compound  symmetry  case  functional  γ_surf [J/m2]
TiGeO4  P21/c  (001) surface, 7.4 Å film  r2SCAN meta-GGA  1.41